When RuCp2 adsorbed on bare α-Al2O3(0001) (coverage 0.73 per nm², intact) is calculated with HSE06-D3//r2SCAN+rVV10 (remark: not checked against measurements), the binding energy to the surface (negative if bound) is -1.55 eV.